Simulation summary

Compound & Space group & Case & Functional & Remark & Result \\
\hline
PtPd2Al & P4/mmm & lattice fixed to that of PtPd2In & rev-vdW-DF2 & without LO-TO splitting & highest phonon wavenumber at q = 0 (without LO–TO splitting) 176 1/cm \\
SrEuCu2As2 & P-3m1 & - & PBEsol & - & net spin moment 1.2 μB/atom \\
AgCuAl6 & Fm-3m & - & PBEsol & without LO-TO splitting & highest phonon wavenumber at q = 0 (without LO–TO splitting) 357 1/cm \\
CaTaN2 & R-3m & - & WC & - & density of states within about 0.2 eV of the Fermi energy 0.318 states/eV per atom; average vF 6.006 10⁵ m/s \\
MoSi3C4 & Cm & - & r2SCAN+D3(BJ)-ATM & - & V/N 11 Å³ per atom \\
Y2Ga2AlBAs6 & C2 & - & HSE06 & - & highest Γ-point phonon frequency of the simulation cell 505.9 1/cm \\
SrTiNb2O8 & C2/m & lattice fixed to that of SrGeNb2O8 & SevenNet-0 (machine-learned potential) & - & wavenumber of the lowest-lying optical phonon at the Brillouin zone centre (negative if imaginary) 56.90 1/cm \\
BaMo2O4 & Imma & - & r2SCAN0 & doubtful: it relaxed to a cell whose proportions differ from the given one's by over 8% & theoretical Eg (direct) 3.986 eV; maximum local spin moment 1.952 μB \\
Sr2Ag4AlPbGe2 & C2 & - & PET-MAD-S 1.6 (machine-learned potential) & - & formation energy from the elements -0.3 eV/atom \\
CsGeSeS2 & P1 & - & r²SCAN & - & formation energy from the elements -0.8 eV/atom \\
AlGe2Sb & I-42d & +1.6% biaxial strain in the (001) plane & MS1 & - & E_strained − E_unstrained 4.420 meV/atom; average in-plane stress (tensile positive) 1.664 GPa \\
CoNiZnGe & I-4m2 & - & PBEsol & - & Debye temperature from elastic constants 368.9 K \\